First-principles data

Compound & Space group & Case & Functional & Result \\
\hline
hafnium titanium nickel germanide Hf2TiNi4Ge4 & Immm & -0.8% uniaxial strain parallel to [010] & SG4 & volume 14.2 Å³ per atom \\
CsNa2PSe4 & I-42m & - & DFT (r2SCAN) & G_Hill 8.70 GPa; modulus of elasticity (Hill average) 22.92 GPa; elastic stiffness constant C11 41.93 GPa; elastic stiffness constant C12 18.00 GPa; elastic stiffness constant C13 12.09 GPa \\